Computed values

Ca7Mg (Im-3m) by DFT-r2SCAN => formation energy 0.0 eV atom⁻¹
rhombohedral Sr₅Cr₅O₁₄ (R3̄m) by r²SCAN+U => net magnetic moment μ 0.0 μB/atom